Simulation summary

At the rev-vdW-DF2 level, AlH2(CH3O)* → AlH(CH3O)* + H* on D0₂₃-ZrAl3(110), Al-terminated shows an Al–H distance in the transition state, breaking bond of 3.17 angstrom, a magnitude of the imaginary frequency at the transition state in the rigid-slab approximation of 311 cm^-1, a net charge on the adsorbate at the saddle point (Bader partitioning) of -1.23 e and a zero-point energy correction to the forward activation energy of -0.06 eV.